First-principles data

Within GGA-PBE, NiCrTe2 (010) (space group Imm2) (thickness t = 5.7 Å) is found to have a surface energy γ of 0.77 J/m2. The (110) surface of Fe3Si (space group Fm-3m) (4.0 Å film) was studied in SevenNet-l3i5 (machine-learned potential), where its surface energy γ equals 1.81 J/m2. The (010) surface of Ti2PtNiSi2 (space group P21/m) (7.4 Å film) was studied in GGA-PBE (remark: doubtful: it includes the strain energy of another functional's geometry), where its surface energy γ equals 2.42 J/m2. The (11-20) surface of L11 NiCu (space group R-3m) (3.8 Å film) was studied in GGA-PBE, where its surface energy γ equals 1.95 J/m2. tungsten diphosphide (010) (space group Cmc21) (thickness t = 16.8 Å) was studied in MACE-MPA-0 (machine-learned potential), where its surface energy γ equals 1.20 J/m2. Within AM05, the (010) surface of Ba2LaNbO6 (space group C2/m) (9.2 Å film) (remark: doubtful: it includes the strain energy of another functional's geometry) is found to have a surface energy γ of 1.10 J/m2. ordered Ga0.5Al0.5P (11-20) (space group R3m) (thickness t = 7.7 Å) was studied in PET-OMat-S+D3(BJ) (machine-learned potential), where its surface energy γ equals 1.09 J/m2. Within GGA-PBEsol, Ga2InPAs2 (100) (space group Imm2) (thickness t = 8.1 Å) is found to have a surface energy γ of 0.67 J/m2. The (0001) surface of AuAg2 (space group P-3m1) (7.2 Å film) was studied in revPBE, where its surface energy γ equals 0.85 J/m2. GeSi3C3Sn (11-20) (space group P3m1) (thickness t = 6.7 Å) was studied in DFT-LDA, where its surface energy γ equals 1.15 J/m2. Within PET-OMat-S (machine-learned potential), ZrHf2C3 (001) (space group Immm) (thickness t = 4.9 Å) is found to have a surface energy γ of 3.51 J/m2. Within PET-OMAD-S (machine-learned potential), AuPd (11-20) (space group R-3m) (thickness t = 7.0 Å) is found to have a surface energy γ of 1.60 J/m2.